First-principles data

Within r2SCAN on r2SCAN+rVV10 geometries, reacted ClF3 (split into Cl (on Ir) and 3 × F (on Ir)) on pristine Ir(111) (adsorbate coverage of 0.98 per nm²) (remark: other products may be lower) is found to have a work function with the adsorbate of 6.40 eV. Intact adsorbed N2O on clean NiSi(010) surface (indexed in Pnma with b as the shortest axis) (adsorbate coverage of 0.89 per nm²) was studied in r2SCAN on r2SCAN+rVV10 geometries (remark: the thin slab distorts; the surface is metastable, as it has a lower form; at best metastable, as a reacted form is lower; a bond of the surface opens), where its work function with the adsorbate equals 5.04 eV. Intact adsorbed (benzene)(1,3-cyclohexadiene)ruthenium on Ru(0001), with a quarter layer of O in hcp hollows (2×2) (coverage 0.99 per nm²) was studied in r2SCAN on r2SCAN+rVV10 geometries, where its work function with the adsorbate equals 3.91 eV. Within r2SCAN on r2SCAN+rVV10 geometries, intact adsorbed HfBr4 on TiN(111) slab capped by a complete O plane in place of the next N plane, with one O–H bond per three capping O atoms (adsorbate coverage of 1.08 per nm²) (remark: an idealized termination) is found to have a work function with the adsorbate of 5.55 eV. Within r2SCAN on r2SCAN+rVV10 geometries, intact adsorbed HfBr4 on bare Cu(111) (coverage 1.14 per nm²) is found to have a work function with the adsorbate of 4.77 eV. Within r2SCAN on r2SCAN+rVV10 geometries, reacted SiH2Cl2 (split into SiH2 (on Mo) and 2 × Cl (on Mo)) on pristine Mo(110) (adsorbate coverage of 0.89 per nm²) (remark: other products may be lower) is found to have a work function with the adsorbate of 4.52 eV. Intact adsorbed BCl3 on bare RuAl(110) surface (adsorbate coverage of 1.00 per nm²) was studied in r2SCAN on r2SCAN+rVV10 geometries (remark: at best metastable, as a reacted form is lower), where its work function with the adsorbate equals 4.13 eV. The adsorbed product of the step O2 → O* + O* (O2 dissociates at its O-O bond) on pristine Rh(111) (adsorbate coverage of 1.01 per nm²) was studied in r2SCAN on r2SCAN+rVV10 geometries (remark: the product may have lower forms), where its work function with the adsorbate equals 5.44 eV. Intact adsorbed MoF6 on distorted form of the adsorbate-free c-TaN(100) surface (adsorbate coverage of 0.65 per nm²) was studied in r2SCAN on r2SCAN+rVV10 geometries (remark: the thin slab distorts; the surface is metastable, as it has a lower form; at best metastable, as a reacted form is lower), where its work function with the adsorbate equals 4.75 eV. Intact adsorbed PH3 on adsorbate-free (111) surface of CoSi2 with Si/Co/Si as its top three atomic layers (adsorbate coverage of 0.91 per nm²) was studied in r2SCAN on r2SCAN+rVV10 geometries, where its work function with the adsorbate equals 4.73 eV.